Relaxed structures from a DFT study of a Si vacancy near the interface of Al2O3 on Si(001)

They can include metastable forms and reference structures, such as a clean host or a free molecule. Learned potentials proposed many of the starting structures, and made any amorphous part.

A periodic cell (Al108H8O186Si207, charge +1, net moment 1 μB), relaxed in HSE06:
509
Lattice="10.8885 10.8885 0 -10.8885 10.8885 0 0.0498 0.3116 31.9149" pbc="T T T"
O 1.398 4.213 0.106
O -6.895 7.087 0.147
O 3.996 7.089 0.139
O 1.401 15.109 0.103
Si -5.816 5.919 0.547
Si 5.074 5.921 0.544
Si -4.918 10.42 0.524
Si 5.98 10.42 0.511
Si -2.537 2.58 0.558
Si 0.198 5.282 0.557
Si -2.538 13.471 0.56
Si 0.199 16.174 0.555
Si -0.216 0.458 0.689
Si 2.518 3.171 0.747
Si -7.892 8.242 0.746
Si 3.001 8.244 0.74
Si -3.188 8.763 0.685
Si 7.707 8.765 0.675
Si -0.216 11.346 0.689
Si 2.521 14.063 0.74
Si 1.346 6.952 1.829
Si 6.847 12.223 1.846
Si 1.342 17.841 1.836
Si -1.365 4.164 1.905
Si -4.126 6.97 1.869
Si 6.764 6.977 1.862
Si -1.42 9.71 1.899
Si 9.467 9.711 1.9
Si -4.042 12.227 1.852
Si -1.364 15.058 1.905
Si 1.387 1.543 2.009
Si 4.077 4.34 1.995
Si -6.621 9.663 2.032
Si 4.279 9.67 2.013
Si 1.392 12.433 2.001
Si 4.077 15.224 1.998
Si -2.727 5.586 3.195
Si 0.004 8.316 3.192
Si -5.4 13.728 3.169
Si 5.49 13.72 3.166
Si -2.725 16.487 3.191
Si -0.003 19.207 3.197
Si 2.679 5.657 3.329
Si -8.092 11.033 3.276
Si 2.815 11.035 3.258
Si 2.679 16.542 3.331
Si -0.038 2.854 3.358
Si -5.383 8.257 3.404
Si 5.508 8.269 3.395
Si -2.707 11.03 3.366
Si 8.175 11.029 3.367
Si -0.029 13.748 3.351
Si -4.07 4.204 4.572
Si -1.362 6.957 4.575
Si -9.528 9.672 4.596
Si 1.391 9.67 4.571
Si -6.761 12.425 4.613
Si 4.128 12.424 4.615
Si -4.068 15.111 4.568
Si -1.37 17.857 4.584
Si -1.368 1.499 4.716
Si 1.352 4.245 4.659
Si -6.818 6.945 4.705
Si 4.072 6.96 4.693
Si -4.034 9.642 4.717
Si 6.847 9.646 4.723
Si -1.353 12.392 4.708
Si 1.353 15.136 4.664
Si -0.005 0.116 6.023
Si -2.739 2.881 6.018
Si 2.737 2.868 5.98
Si -5.43 5.54 5.986
Si -0.009 5.611 5.986
Si 5.457 5.569 5.978
Si -8.171 8.341 5.999
Si -2.669 8.282 6.026
Si 2.718 8.337 6.005
Si 8.205 8.291 6.043
Si 0.049 11.014 5.983
Si 5.456 11.047 6.013
Si -5.422 11.051 6
Si -2.725 13.788 5.997
Si 2.745 13.762 5.985
Si -0.006 16.513 5.984
Si 1.379 1.488 7.341
Si 4.103 4.219 7.336
Si -4.067 6.917 7.343
Si -6.796 9.688 7.349
Si 1.392 12.391 7.348
Si -1.355 15.147 7.346
Si 1.364 17.87 7.349
Si -1.357 4.241 7.351
Si 6.809 6.94 7.367
Si 1.371 6.959 7.352
Si -1.302 9.665 7.351
Si 4.079 9.689 7.367
Si 9.504 9.675 7.428
Si -4.058 12.408 7.362
Si 6.802 12.399 7.397
Si 4.099 15.091 7.371
Si -0.008 2.838 8.69
Si -2.706 5.585 8.72
Si 2.737 5.573 8.691
Si -5.417 8.316 8.687
Si 0.033 8.314 8.721
Si 5.433 8.316 8.733
Si -8.154 11.03 8.715
Si -2.662 11.04 8.696
Si 2.73 11.033 8.738
Si -5.431 13.768 8.704
Si 0.015 13.768 8.688
Si -2.703 16.49 8.723
Si 2.756 16.505 8.685
Si 0.026 19.227 8.728
Si 8.088 11.022 8.824
Si 5.444 13.737 8.765
Si 1.373 4.197 10.025
Si -4.026 9.669 10.036
Si -6.779 12.39 10.037
Si 1.368 15.163 10.016
Si -1.36 1.496 10.107
Si -4.064 4.228 10.079
Si 4.101 6.926 10.075
Si -6.763 6.956 10.065
Si -1.344 6.971 10.053
Si -9.51 9.684 10.1
Si 1.379 9.671 10.1
Si -1.317 12.404 10.084
Si 4.066 12.37 10.128
Si -4.049 15.111 10.061
Si -1.356 17.892 10.054
Si 6.643 9.677 10.247
Si 0 5.563 11.346
Si 2.731 2.832 11.383
Si -5.354 5.638 11.44
Si 2.701 8.243 11.408
Si -8.13 8.311 11.42
Si -2.675 8.331 11.437
Si 8.188 8.352 11.447
Si -5.368 11.067 11.362
Si -2.714 13.749 11.437
Si 8.131 13.727 11.448
Si 2.722 13.806 11.372
Si -5.375 16.48 11.428
Si 0.025 16.535 11.374
Si 0.016 0.147 11.483
Si 0.041 11.043 11.471
Si 5.182 11.023 11.766
Si -1.387 4.273 12.714
Si 1.346 6.881 12.737
Si -6.705 9.696 12.673
Si -6.726 15.038 12.68
Si 4.171 15.096 12.689
Si -1.323 15.163 12.692
Si 1.395 1.519 12.821
Si -1.349 9.692 12.832
Si -4.05 12.37 12.827
Si 1.482 12.396 12.768
Si -3.961 17.817 12.798
Si 1.384 17.84 12.777
Si -3.982 6.985 12.852
Si 9.513 9.695 12.859
Si 6.778 12.384 12.879
Si 3.26 10.981 13.71
Si 2.808 5.488 13.965
Si 2.839 16.438 14.001
Si -0.052 2.953 14.058
Si 0.049 8.291 14.108
Si -5.354 8.442 14.103
Si -8.026 10.999 14.065
Si 0 13.813 14.055
Si -2.588 5.615 14.227
Si 5.663 8.33 14.192
Si -5.432 13.744 14.163
Si 5.495 13.842 14.19
Si -2.584 16.441 14.238
Si -0.001 19.183 14.16
Si -2.719 11.039 14.259
Si 8.163 11.07 14.273
Si 1.705 9.68 15.045
Si 4.138 6.967 15.175
Si -6.717 6.985 15.263
Si 1.484 15.079 15.339
Si 1.438 4.201 15.362
Si -9.438 9.676 15.367
Si -1.377 1.671 15.529
Si 4.176 12.366 15.468
Si -1.331 12.505 15.504
Si -4.026 15.065 15.517
Si -4.01 4.253 15.56
Si -6.783 12.372 15.56
Si -1.251 7.002 15.661
Si -4.105 9.708 15.702
Si 6.803 9.719 15.713
Si -1.254 17.819 15.661
Si 0.624 11.433 16.177
Si 0.475 0.609 16.404
Si 2.723 8.178 16.546
Si 2.215 13.15 16.488
Si 2.16 2.298 16.563
Si 5.739 5.919 16.601
Si 2.687 19.027 16.616
Si -5.167 5.945 16.66
Si 0.543 5.858 16.733
Si 0.553 16.68 16.747
O 1.578 7.105 17.046
Si -2.885 8.144 17.012
Si -2.881 13.594 17.045
Si -2.864 18.969 17.017
Si -5.274 11.338 17.087
Si 5.615 11.356 17.083
Si 7.979 13.635 17.052
O 1.585 17.903 17.137
O -4.006 6.957 17.272
O -4.01 17.804 17.26
O -3.896 12.28 17.498
O 6.993 12.283 17.499
H 0.446 10.908 17.565
H 4.856 5.462 17.696
H 0.16 0.318 17.831
O -7.293 8.717 17.802
O 3.61 8.741 17.754
H 4.949 16.288 17.79
O 2.177 2.378 18.221
O 0.489 5.112 18.189
O 2.204 13.199 18.151
O 0.452 15.922 18.19
O -2.334 8.784 18.376
O 8.541 8.768 18.367
O -2.576 3.347 18.484
O -2.555 14.241 18.458
O -5.673 11.281 18.718
O 5.199 11.294 18.703
Al 1.052 3.645 19.243
Al 1.643 11.739 19.25
Al 1.076 14.506 19.22
O -9.398 10.041 19.286
O 1.491 10.036 19.272
Al -9.277 11.752 19.284
Al 3.741 8.274 19.418
Al -3.851 11.778 19.411
Al 7.045 11.784 19.404
Al -7.147 8.261 19.457
O 2.481 4.67 19.634
O -5.451 7.605 19.619
O 5.439 7.612 19.593
O -2.094 11.501 19.595
O 8.798 11.493 19.603
O 0.357 12.922 19.618
O 2.515 15.533 19.582
O 0.344 2.063 19.674
Al 1.16 6.056 19.767
O -5.513 15.614 19.783
O 5.42 15.589 19.829
O -2.97 16.498 19.85
Al 1.171 16.925 19.752
O -2.96 5.61 19.867
Al -2.228 9.637 19.927
Al 8.655 9.633 19.925
O 2.254 7.485 19.958
Al -4.635 17.034 20.048
O 2.252 18.357 19.99
Al -4.62 6.148 20.061
O -0.187 7.217 20.114
Al -3.207 14.659 20.138
O -0.19 18.081 20.083
Al -3.239 3.776 20.158
O -3.965 10.162 20.296
O 6.913 10.159 20.268
O -4.288 13.205 20.291
O 6.594 13.187 20.309
Al 0.863 8.789 20.352
Al -6.442 11.108 20.401
Al 4.457 11.114 20.396
Al 0.864 19.667 20.351
O 0.23 4.687 20.543
O -7.984 11.955 20.492
O 2.911 11.956 20.481
Al -1.046 1.599 20.629
Al 3.901 4.434 20.587
Al -1.025 12.48 20.607
Al 3.913 15.307 20.58
O 0.294 15.547 20.556
Al -1.753 6.622 20.714
O -6.592 9.413 20.678
O 4.294 9.417 20.652
Al -1.762 17.515 20.697
O -0.711 9.634 20.805
O -0.714 20.501 20.803
Al 6.026 8.726 20.946
Al -4.853 8.725 20.961
O -2.799 8.105 21.078
O -1.789 14.01 21.145
O -2.804 18.994 21.067
O -1.811 3.121 21.168
O -6.742 13.925 21.63
O 4.147 13.914 21.632
O -4.76 6.603 21.801
O 6.119 6.606 21.787
O -5.632 11.626 21.894
O 5.25 11.616 21.904
O -0.258 0.918 22.031
O 3.42 5.502 22.016
O -0.24 11.82 22.022
Al -8.081 12.811 22.045
Al 2.818 12.79 22.048
O -3.936 14.945 22.034
O 3.423 16.378 22.004
Al -0.433 4.422 22.142
O 1.387 9.202 22.107
Al -5.019 13.392 22.05
Al 5.866 13.385 22.066
O 6.944 14.938 22.054
Al -0.426 15.318 22.134
O 1.384 20.085 22.11
O -1.792 5.681 22.239
O -1.785 16.569 22.216
O 1.53 3.139 22.352
O 1.543 14.005 22.372
Al -0.235 10.036 22.513
Al -0.238 20.913 22.513
O -4.664 9.141 22.724
O 6.224 9.139 22.712
Al 4.67 6.469 22.757
Al 4.671 17.347 22.759
Al -2.672 8.442 22.884
Al 8.211 8.44 22.876
Al -4.208 10.934 22.899
Al 6.675 10.929 22.908
O -3.508 12.561 22.89
O 7.375 12.555 22.908
Al -2.55 3.115 22.972
Al 2.185 4.649 22.982
O 0.73 5.607 23.039
Al -2.543 14.007 22.956
Al 2.19 15.529 22.978
O 0.737 16.493 23.041
Al -3.65 5.571 23.102
Al -3.654 16.458 23.093
O 3.993 7.97 23.249
O -0.883 8.304 23.178
O -2.531 10.216 23.245
O 8.355 10.21 23.244
O -0.887 19.185 23.175
O -6.894 7.958 23.255
O -8.716 11.795 23.317
O 2.186 11.772 23.319
O -0.804 3.154 23.439
Al -8.45 8.759 23.405
Al 2.433 8.763 23.408
O -0.801 14.051 23.427
Al 0.429 1.784 23.514
Al 0.442 12.688 23.503
Al 0.023 6.987 23.942
Al 0.028 17.875 23.941
O -3.227 18.034 23.946
O -3.225 7.15 23.956
O -5.576 13.622 23.962
O 5.304 13.615 23.968
O 5.5 16.448 23.991
O -5.388 16.45 23.983
O -0.141 10.831 24.232
O -0.142 21.711 24.235
O -2.916 4.345 24.307
Al -5.898 9.18 24.266
Al 4.985 9.176 24.271
O -2.912 15.237 24.293
O 2.996 4.136 24.438
O 2.999 15.03 24.441
O -5.145 10.83 24.482
O 5.735 10.822 24.486
O 1.475 7.834 24.571
O 1.476 18.726 24.573
O -7.673 9.767 24.69
O 3.207 9.752 24.715
Al -6.126 15.088 24.705
Al 4.765 15.086 24.711
Al -1.751 10.478 24.834
Al 9.135 10.473 24.831
Al -8.719 11.328 25.074
Al 2.16 11.328 25.078
Al -5.789 12.314 25.083
Al 5.092 12.307 25.089
O 1.06 2.044 25.293
O 1.062 12.94 25.282
O -0.609 17.029 25.35
O -0.609 6.142 25.353
Al -2.002 5.062 25.591
Al -3.483 7.681 25.645
Al 7.406 7.676 25.639
O -5.173 8.296 25.64
O 5.717 8.287 25.635
Al -2.001 15.948 25.584
O -2.324 9.041 25.692
O 8.564 9.035 25.688
O -7.421 12.458 25.671
O 3.461 12.454 25.679
Al 2.344 3.136 25.849
Al 2.344 14.029 25.849
Al 2.009 8.435 26.196
O -2.343 11.476 26.19
O 8.541 11.472 26.185
Al 2.003 19.317 26.202
O -3.149 6.1 26.438
O -9.426 10.217 26.435
O 1.451 10.222 26.436
O -3.148 16.985 26.433
O -6.375 15.227 26.48
O 4.511 15.225 26.485
O 1.864 4.88 26.607
O -5.003 12.894 26.569
O 5.883 12.891 26.571
O 1.863 15.771 26.604
O 3.48 7.431 26.75
O -1.01 4.222 26.813
O -1.012 15.108 26.809
O 3.478 18.321 26.753
Al 0.288 5.743 26.922
Al 0.285 16.627 26.92
Al 3.422 5.699 27.063
Al 3.421 16.588 27.065
O 0.809 7.517 27.181
Al -3.528 12.248 27.194
Al 7.361 12.248 27.192
O 0.804 18.401 27.182
Al 8.236 9.754 27.347
Al -5.686 8.113 27.417
Al 5.204 8.11 27.413
Al -2.651 9.755 27.352
O -3.63 8.285 27.661
O 7.258 8.283 27.657
Al -10.46 10.86 27.743
Al 0.424 10.861 27.747
Al -6.14 13.75 27.687
Al 4.746 13.749 27.689
O -8.112 13.756 27.716
O 2.771 13.758 27.718
O -0.941 9.726 27.941
O -0.939 20.614 27.932
Al -1.209 2.98 27.997
Al -1.21 13.87 27.998
Al -3.261 6.587 28.163
O -3.823 10.879 28.235
O 7.066 10.878 28.23
O -2.918 13.532 28.18
O 7.971 13.531 28.177
Al -3.261 17.474 28.16
O -0.259 1.522 28.328
O -5.222 6.54 28.259
O 5.668 6.539 28.257
O -0.26 12.413 28.329
O -6.184 9.419 28.389
O 4.703 9.42 28.378
O -1.446 6.892 28.537
Al -0.241 8.137 28.475
O -1.449 17.782 28.537
Al -0.245 19.026 28.474
O 0.514 5.232 28.686
O 0.511 16.117 28.684
Al 1.917 4.199 28.79
O 3.337 5.271 28.834
O -6.437 12.239 28.795
O 4.447 12.239 28.792
Al 1.915 15.087 28.795
O 3.335 16.16 28.836
O -9.082 10.952 28.945
O 1.804 10.952 28.946
Al -8.166 12.435 28.954
Al 2.718 12.435 28.954
O -5.269 14.667 28.961
O 5.619 14.667 28.962
Al -5.422 10.743 29.141
Al 5.465 10.743 29.133
O -2.918 5.225 29.288
O -2.918 16.113 29.287
Al 5.015 5.401 29.418
Al 5.014 16.289 29.419
Al -3.586 14.525 29.536
Al 7.303 14.525 29.534
Al -1.068 5.412 29.624
Al -1.07 16.302 29.624
O -0.983 3.511 29.683
O -0.986 14.401 29.685
O 1.659 2.719 29.857
O 0.555 8.611 29.875
O 1.657 13.607 29.861
O 0.554 19.504 29.871
Al -0.014 2.089 30.169
Al -0.017 12.979 30.171
Al -9.493 9.959 30.388
Al 1.392 9.958 30.388
O -5.198 10.894 30.867
O 5.697 10.896 30.855
O -10.487 11.349 31.047
O 0.396 11.348 31.046
O -5.386 16.462 31.043
O 5.5 16.463 31.045
O -0.611 5.997 31.186
H -2.719 8.694 31.219
H 8.184 8.692 31.212
O -3.359 14.062 31.165
O 7.531 14.061 31.163
O -0.608 16.891 31.184
O -8.31 9.608 31.541
O 2.58 9.612 31.538
H -7.533 13.722 31.579
H 3.361 13.733 31.571
O -1.114 2 31.9
O -1.115 12.89 31.903
